First-principles data

DFT-PBEsol predicts that the Al1 Ga1 N4 Y2 (010) surface in Cm, No. 8 (film thickness 8.7 Å) has an average nearest-neighbor distance ⟨dNN⟩ of 1.961 Å, a slab thickness between the outermost nuclei of 7.408 Å and a min. internuclear distance of 1.811 Å. DFT-PBEsol gives a neutral Mo vacancy (V_Mo) (next to 6 Se) in a sheet of ordered MoSe1.75S0.25 (36-atom simulation cell) (remark: doubtful) a workfunction of 5.0 eV.